DFT results

Compound & Space group & Functional & Remark & Result \\
\hline
trigonal Mn4ZnGa & P3m1, No. 156 & DFT (r2SCAN) & the magnetic order is undecided & net moment 1.22 μB/atom \\
tetragonal Na4CdOF4 & I4/mmm, No. 139 & DFT (r2SCAN) & - & bulk modulus 72 GPa \\
monoclinic La2FeS4 & P21/c, No. 14 & r2SCAN+rVV10 & - & volume 23.8 Å³/atom \\
La6O8(O2) & C2/m & DFT (r2SCAN) & - & density 6.48 g/cm³; energy above competing phases 22 meV/atom; cohesive energy 6.71 eV/atom \\
monoclinic Cr12O17 & C2, No. 5 & r2SCAN+U & - & largest atomic moment 2.52 μB; lead of parallel spins over the best other order -66 meV per magnetic atom \\
triclinic NaReSiO6 & P-1, No. 2 & DFT (r2SCAN) & - & computed least direct gap 4.27 eV \\
tetragonal HgZnSe2 & I-42d, No. 122 & DFT (r2SCAN) & - & bulk modulus 57 GPa \\
kaliochalcite (KCu2H3S2O10) & - & DFT (r2SCAN) & - & volume 10.6 Å³/atom \\